{"compound": "monoclinic ordered Ge2.5Si0.5N4", "space_group": "Pm", "method": "GGA-PBEsol", "lattice parameter a [Å]": 7.973, "unit-cell parameter b [Å]": 3.054, "length of lattice vector c [Å]": 7.989, "theoretical density [g/cc]": 4.955, "average nearest-neighbor distance ⟨dNN⟩ [Å]": 1.807, "lattice parameter β (conventional cell) [°]": 119.9}
{"compound": "orthorhombic TiSn3O8", "space_group": "Immm", "method": "HSE", "calculated band gap [eV]": 3.43}